According to r2SCAN, CoSn on amorphous HfSiO4 (remark: a learned potential made the glass) has a work function of the separated electrode of 4.367 eV and an unrelaxed work of separation of 0.194 J/m2.

At the r2SCAN level, ScGa on ZnTe(110) shows an interfacial energy σ of 0.08 J/m2.

According to dielectric-dependent PBE0, an a-Mg$_{0.6}$Sr$_{0.4}$O$_{0.61}$N$_{0.26}$/GaN gate stack (remark: a learned potential made the glass) has a computed insulator band gap of 2.416 eV.

At the HSE06+SOC level, an InP/In$_{0.5}$Al$_{0.5}$As$_{0.8125}$P$_{0.1875}$ heterostructure, coherently strained to (001)-oriented InP shows a conduction-band edge of In$_{0.5}$Al$_{0.5}$As$_{0.8125}$P$_{0.1875}$ above that of InP of 0.293 eV, a valence-band edge of InP above that of In$_{0.5}$Al$_{0.5}$As$_{0.8125}$P$_{0.1875}$ of -0.136 eV, a computed band gap of InP of 1.384 eV and a computed band gap of In$_{0.5}$Al$_{0.5}$As$_{0.8125}$P$_{0.1875}$ of 1.541 eV.